M-phase (P21/c) HfO2 (001) film with 6 layers of metal ions and vacuum on both sides, 2×1 cell, bare, 1 Ta on Hf sites and 1 N on O sites per 53 Å² cell, dopants in the outermost cation layer
functional: r²SCAN on r²SCAN+rVV10 geometries
remark: not checked against measurements
solution energy (taking up monoclinic TaON and giving off monoclinic HfO2): -0.120 eV per Ta
change on doping in the vacuum-level step (face near the dopants minus far face): -0.41 eV